Calculated properties

When Ti substituting for one Si atom in the outermost atomic layer of Si-terminated PtSi(011) (unit cell with b < a < c) is calculated with BEEF-vdW on rescaled rev-vdW-DF2 geometries (remark: the same calculation in rev-vdW-DF2 missed its lab check on pure metals; magnetic, but relaxed without spin), the Ti_Si defect formation energy with chemical potentials from solid Ti and solid Si is 0.50 eV and the E_segr from a like site at 5.1 Å depth to this site (negative if exothermic) is 0.19 eV.
When substitutional Ti at the Mo site 5.0 Å below the Si-terminated (112) surface of tetragonal MoSi2 is calculated with BEEF-vdW on rescaled rev-vdW-DF2 geometries (remark: the same calculation in rev-vdW-DF2 missed its lab check on pure metals), the Ti_Mo defect formation energy with chemical potentials from solid Ti and solid Mo is 0.46 eV.
We ran rev-vdW-DF2 on Sn in place of one Ru atom 3.9 Å below the stepped Ru(10-15) surface (remark: this method missed its lab check on pure metals) and found that its ΔE_sub for host + α-Sn(s) → Sn-substituted host + Ru(s) is 0.67 eV.
We ran BEEF-vdW on rescaled rev-vdW-DF2 geometries on substitutional F at the Ni site 5.0 Å below the Ni/Si-terminated NiSi(010) surface (cell edges b₀ < a₀ < c₀, F sits off the site in the optimized structure) (remark: the same calculation in rev-vdW-DF2 missed its lab check on pure metals) and found that its energy to replace nickel with fluorine, using ferromagnetic solid nickel and gas-phase HF minus ½ H2 as reservoirs is 3.42 eV.
We ran BEEF-vdW on rescaled rev-vdW-DF2 geometries on Si in place of one Al atom 2.5 Å below the Al/Sc-terminated Al3Sc(111) surface (remark: the same calculation in rev-vdW-DF2 missed its lab check on pure metals) and found that its Si_Al defect formation energy with chemical potentials from solid Si and solid Al is 0.03 eV and its E_segr from a like site at 4.9 Å depth to this site (negative if exothermic) is -0.13 eV.
We ran rev-vdW-DF2 on C in place of one Si atom in the top plane of the Si/Ti-terminated C54-TiSi2(131) surface (axes a < b < c, C relaxes off the site) (remark: this method missed its lab check on pure metals) and found that its formation energy of substitutional C at the Si site with respect to CH4(g) − 2 H2(g) and Si(s) is 2.78 eV and its E_segr from a like site at 4.6 Å depth to this site (negative if exothermic) is -1.30 eV.
When substitutional Sb at a site 1.8 Å below the Cu(100) surface is calculated with rev-vdW-DF2 (remark: this method missed its lab check on pure metals; metastable, as a structure with a displaced host atom lies lower), the substitutional incorporation energy (Sb source: gaseous SbH3 minus 3/2 H2, Cu sink: crystalline Cu) is -0.64 eV and the E_segr from a like site at 5.4 Å depth to this site (negative if exothermic) is 0.22 eV.
We ran RPBE on rescaled rev-vdW-DF2 geometries on substitutional As at a site 4.6 Å below the Mo(100) surface (remark: the same calculation in rev-vdW-DF2 missed its lab check on pure metals) and found that its substitutional incorporation energy (As source: gaseous AsH3 minus 3/2 H2, Mo sink: crystalline Mo) is 0.46 eV.
We ran BEEF-vdW on rescaled rev-vdW-DF2 geometries on Pt-doped Rh(100) (one substitutional Pt in the topmost layer) (remark: the same calculation in rev-vdW-DF2 missed its lab check on pure metals) and found that its Pt_Rh defect formation energy with chemical potentials from solid Pt and solid Rh is -0.35 eV and its E_segr from a like site at 3.7 Å depth to this site (negative if exothermic) is -0.31 eV.
When Nb in place of one Al atom 2.8 Å below the Al-terminated RuAl(100) surface is calculated with RPBE on rescaled rev-vdW-DF2 geometries (remark: the same calculation in rev-vdW-DF2 missed its lab check on pure metals), the Nb_Al defect formation energy with chemical potentials from solid Nb and solid Al is 0.00 eV and the E_segr from a like site at 5.8 Å depth to this site (negative if exothermic) is 0.20 eV.
When substitutional As at a site 2.2 Å below the Nb(110) surface is calculated with BEEF-vdW on rescaled rev-vdW-DF2 geometries (remark: the same calculation in rev-vdW-DF2 missed its lab check on pure metals), the substitutional incorporation energy (As source: gaseous AsH3 minus 3/2 H2, Nb sink: crystalline Nb) is -1.16 eV and the E_segr from a like site at 4.6 Å depth to this site (negative if exothermic) is 0.52 eV.
We ran RPBE on rescaled rev-vdW-DF2 geometries on W substituting for one Si atom in the outermost atomic layer of Si-terminated ZrSi2(021) (axes c < a < b) (remark: the same calculation in rev-vdW-DF2 missed its lab check on pure metals) and found that its W_Si defect formation energy with chemical potentials from solid W and solid Si is 3.35 eV and its E_segr from a like site at 5.6 Å depth to this site (negative if exothermic) is 0.93 eV.
We ran r²SCAN+rVV10 on rescaled rev-vdW-DF2 geometries on a stepped Ir(211) slab with one Cl-for-Ir substitution in its topmost atomic plane (Cl displaced from the lattice site after relaxation) (remark: the same calculation in rev-vdW-DF2 missed its lab check on pure metals) and found that its substitutional formation energy E_f (μ_Cl from gaseous HCl minus 1/2 H2, μ_Ir from bulk solid Ir) is -1.05 eV and its E_segr from a like site at 4.6 Å depth to this site (negative if exothermic) is -6.22 eV.
We ran RPBE on rescaled rev-vdW-DF2 geometries on the Al/Rh-terminated (110) face of RhAl with one silver atom substituted at a top-layer aluminum site (remark: the same calculation in rev-vdW-DF2 missed its lab check on pure metals) and found that its Ag_Al defect formation energy with chemical potentials from solid Ag and solid Al is 1.71 eV and its E_segr from a like site at 4.3 Å depth to this site (negative if exothermic) is -1.03 eV.
We ran BEEF-vdW on rescaled rev-vdW-DF2 geometries on the Sn_Mo defect 4.1 Å beneath the Si-terminated (110) surface of Mo3Si (remark: the same calculation in rev-vdW-DF2 missed its lab check on pure metals) and found that its ΔE_sub for host + α-Sn(s) → Sn-substituted host + Mo(s) is 2.90 eV.
When the Ga_Nb defect 1.2 Å beneath the Si-terminated (10-12) surface of NbSi2 is calculated with r²SCAN+rVV10 on rescaled rev-vdW-DF2 geometries (remark: the same calculation in rev-vdW-DF2 missed its lab check on pure metals), the substitutional incorporation energy (Ga source: gaseous GaH3 minus 3/2 H2, Nb sink: crystalline Nb) is 0.52 eV and the E_segr from a like site at 4.1 Å depth to this site (negative if exothermic) is -2.11 eV.